First-principles data

| Crystal | Case | Functional | Remark | Result |
|---|---|---|---|---|
| Br adatom overlayer on Si-terminated WSi2(112) (tetragonal phase) | surface cell area 1.24 nm² | RPBE//rev-vdW-DF2 | not checked against measurements | mean formation energy per adsorbate (0.8 per nm², against Br2(g)) -1.81 eV; mean formation energy per adsorbate (3.2 per nm², against Br2(g)) -1.75 eV; mean formation energy per adsorbate (4.8 per nm², against Br2(g)) -1.69 eV |
| adlayer of EtCp on Ni-terminated δ-Ni2Si(100) (axes b < a < c) | surface cell area 1.57 nm² | RPBE//rev-vdW-DF2 | not checked against measurements; lies above a mixture of thinner and denser layers in rev-vdW-DF2 | mean formation energy per adsorbate (3.2 per nm², against CH4(g) and H2(g)) 8.51 eV |
| O/γ-TiAl(110) (Al-terminated) | surface cell area 1.37 nm² | RPBE//rev-vdW-DF2 | not checked against measurements | mean formation energy per adsorbate (0.7 per nm², against O2(g)) -3.85 eV |
| adlayer of WCp on W(110) | surface cell area 1.14 nm² | RPBE//rev-vdW-DF2 | not checked against measurements | mean formation energy per adsorbate (0.9 per nm², against W(s), CH4(g) and H2(g)) 5.95 eV; mean formation energy per adsorbate (3.5 per nm², against W(s), CH4(g) and H2(g)) 5.91 eV; mean formation energy per adsorbate (5.3 per nm², against W(s), CH4(g) and H2(g)) 7.23 eV |